DFT results

1. Ca5Au4In (P4/mmm), (101) surface plane, 10.5 Å slab: HSE06 work function 3.3 eV
2. Zr4MnRh3 (P4/mmm), (110) surface plane, 6.8 Å slab: r2SCAN work function 3.9 eV
3. W3Mo2Ni (Amm2), (010) surface plane, 9.7 Å slab: HSE06 work function 4.1 eV
4. Ti5Sb3 (I4/mcm), (101) surface, 9.6 Å film: r2SCAN work function 4.1 eV
5. Sc4FeZn3 (P4/mmm), (110) surface plane, 11.3 Å slab: r2SCAN (remark: doubtful) work function 3.8 eV
6. HfCoGe (Pnma), (001) surface, 3.6 Å film: LDA work function 4.0 eV
7. Sc3GeS2 (Immm), (001) surface plane, 11.2 Å slab: r2SCAN work function 2.6 eV
8. Ca2Pd2Bi, (100)-oriented slab, thickness ≈ 8 Å, indices referred to the ordered cell, Ba substituted for the outermost Ca: MS1 work function 1.9 eV
9. Pd3AuSn, (001) film, about 9 Å thick (on the ordered crystal's own axes), with In for the outermost Sn: HISS work function 4.9 eV
10. LaYBi (P4/nmm), (100) surface, 11.5 Å film: HSE06 work function 3.2 eV
11. IrPt3 (P4/nmm), (100) surface plane, 5.5 Å slab: r2SCAN work function 5.6 eV
12. Co2Pt2Cu3 (C2/m), (100) surface plane, 10.2 Å slab: r2SCAN work function 5.1 eV
13. HfZr2TiN4 (P4mm), (110) surface plane, 9.0 Å slab: HSE06 work function 1.9 eV
14. MgCoGa2, (010)-oriented slab, thickness ≈ 7 Å, indices referred to the ordered cell: TM work function 4.4 eV
15. EuRu2As2, (101) film, about 8 Å thick, with Si for the outermost As: HSE06 work function 4.6 eV
16. TiW2NbO8 (Cmm2), (010) surface plane, 3.4 Å slab: LDA work function 5.2 eV